orthorhombic GaInS3 (space group Pnnm)
functional: r²SCAN+rVV10
net magnetic moment: 0.00 μB/atom

tetragonal Ga8In7SbP16 (space group I-42m)
functional: r²SCANh
net magnetic moment: 0.00 μB/atom

triclinic V7ZnO17 (space group P-1)
functional: r²SCAN+U
remark: the magnetic order is undecided
net magnetic moment: 0.12 μB/atom

monoclinic Mo2Te3Se (space group Pm)
functional: r²SCAN+rVV10
net magnetic moment: 0.00 μB/atom

orthorhombic CuCsSiS3 (space group C2221)
functional: r²SCAN+rVV10
net magnetic moment: 0.00 μB/atom

TiTaFeCoAs2 (space group Pmn21)
functional: r2SCAN meta-GGA
net magnetic moment: 0.00 μB/atom

Mg11Hg4SnTe16 (space group I-42m)
functional: HSEsol
net magnetic moment: 0.00 μB/atom

orthorhombic NiHf (space group Pmma)
functional: r2SCAN meta-GGA
net magnetic moment: 0.00 μB/atom

cubic Ga5CuO8 (space group F-43m)
functional: r2SCAN meta-GGA
net magnetic moment: 0.00 μB/atom

orthorhombic Al4Cd2S7 (space group Fmm2)
functional: r²SCAN+rVV10
net magnetic moment: 0.00 μB/atom

Sc4Hf8Ta4C15 (space group P2/c)
functional: r2SCAN meta-GGA
remark: the magnetic order is undecided
net magnetic moment: 0.02 μB/atom

Cu15TaNb4S20 (space group P-42m)
functional: r2SCAN meta-GGA
net magnetic moment: 0.00 μB/atom

trigonal Ti3Hf2KC4O2 (space group P-3m1)
functional: r2SCAN meta-GGA
net magnetic moment: 0.00 μB/atom

cubic Au2Hg2O7 (space group Fd-3m)
functional: r2SCAN meta-GGA
net magnetic moment: 0.00 μB/atom

Ag2Nb2VO7F3 (space group P21)
functional: r2SCAN meta-GGA
net magnetic moment: 0.00 μB/atom

tetragonal BeCd2MgS4 (space group I-4)
functional: r²SCAN+rVV10
net magnetic moment: 0.00 μB/atom

orthorhombic Au2CuTi3 (space group Pmma)
functional: r2SCAN meta-GGA
remark: the magnetic order is undecided
net magnetic moment: 0.00 μB/atom

orthorhombic MoNb4O13 (space group Pmm2)
functional: r2SCAN meta-GGA
net magnetic moment: 0.00 μB/atom

Ba3Ge2Te6 (space group R-3c)
functional: HSE06 hybrid DFT
net magnetic moment: 0.00 μB/atom

tetragonal SiC (space group I4cm)
functional: HSE06 hybrid DFT
net magnetic moment: 0.00 μB/atom

monoclinic InY2CsSe4 (space group Pm)
functional: r2SCAN meta-GGA
net magnetic moment: 0.00 μB/atom

orthorhombic Ba4AsTe2Br (space group Cmmm)
functional: r²SCAN+rVV10
net magnetic moment: 0.00 μB/atom

rhombohedral VS2 (space group R3)
functional: r²SCAN+rVV10
remark: the magnetic order is undecided
net magnetic moment: 0.07 μB/atom

monoclinic Fe2MgO4 (space group P2/c)
functional: r2SCAN meta-GGA
net magnetic moment: 0.00 μB/atom
experimental value: Fe2MgO4 (spinel, Fd-3m): saturation moment per atom = 0.157 μB (0 K)